Simulation summary

Compound; Space group; System; Method; Remark; Surface energy σ [J/m^2]; experimental value
HfTiN(010); #65; film 11.3 angstroms in thickness; GGA-PBEsol; doubtful: it includes the strain energy of another functional's geometry; 2.99; -
CdSnTe₃(112̄0); #160; film 4.4 angstroms in thickness; GGA-PBEsol; doubtful: it includes the strain energy of another functional's geometry; 0.22; -
In₅P₃As₂(112̄0); #160; film 8.6 angstroms in thickness; PET-MAD-S 1.6 (machine-learned potential); -; 0.64; -
monoclinic Cu2GeS3; Cc; (010) surface, 11.3 Å film; r2SCAN+D3(BJ)-ATM; -; 0.62; -
MgSn₂O₃(010); #11; film 8.0 angstroms in thickness; GGA-PBEsol; doubtful: it includes the strain energy of another functional's geometry; 0.58; -
CsCl-type AlRu(110); -; film 10.5 angstroms in thickness; DFT-LDA; -; 2.61; -
C40 niobium disilicide(0001); #181; film 4.4 angstroms in thickness; GGA-PBEsol; -; 2.37; -
PbSi₄Ge₅(100); #119; film 6.1 angstroms in thickness; AM05; doubtful: it includes the strain energy of another functional's geometry; 0.82; -
Ti₂CN(110); #123; film 6.4 angstroms in thickness; DFT-LDA; doubtful: it includes the strain energy of another functional's geometry; 1.96; -
indium(III) phosphide(110); -; film 10.4 angstroms in thickness; GGA-PBE; doubtful: it includes the strain energy of another functional's geometry; 0.59; surface energy = 0.86 J/m² (single crystal, (110) face, indentation bend fracture)
zinc-blende tantalum monocarbide(110); -; film 10.1 angstroms in thickness; r²SCAN; doubtful: it includes the strain energy of another functional's geometry; 2.45; TaC (phase not stated): mean surface energy = 1.29 J/m² (1373 K)
stishovite (SiO2); P42/mnm; (110) surface, 14.8 Å film; r²SCAN; -; 1.46; SiO2 (amorphous): mean surface energy = 0.26 J/m² (siloxane (Si-O-Si) surface)
AlCu(112̄0); #187; film 8.4 angstroms in thickness; EAM (force field); -; 1.45; -
TaNbSe8; P422; (100) surface, 6.0 Å film; PET-OMAD-S (machine-learned potential); -; 0.08; -
Co₂AlPb₂(101̄0); #164; film 10.4 angstroms in thickness; DFT-LDA; -; 1.69; -
Ru2PAs; Pmc21; (010) surface, 13.0 Å film; MACE-MPA-0 (machine-learned potential); -; 1.76; -
GeBiTe₂(110); #10; film 12.3 angstroms in thickness; GGA-PBE; doubtful: it includes the strain energy of another functional's geometry; -0.01; -
ilmenite-type magnesium metatitanate(0001); -; film 13.9 angstroms in thickness; GGA-PBEsol; -; 1.10; -
rutile iridium dioxide(100); -; film 11.4 angstroms in thickness; PET-OMat-S (machine-learned potential); -; 1.83; -
TlSbSn₂O₆(010); #38; film 8.6 angstroms in thickness; PET-OMat-S (machine-learned potential); -; 0.43; -
Ti₂Pd₃(001); #63; film 4.6 angstroms in thickness; MEAM (force field); -; 1.96; -
Ba₂Mg(101); #140; film 14.0 angstroms in thickness; MACE-MPA-0 (machine-learned potential); -; 0.26; -
RuNiSi₂(010); #31; film 10.9 angstroms in thickness; GGA-PBE; -; 2.68; -
hexagonal cadmium selenide(101̄0); -; film 18.7 angstroms in thickness; MS2; doubtful: it includes the strain energy of another functional's geometry; 0.29; -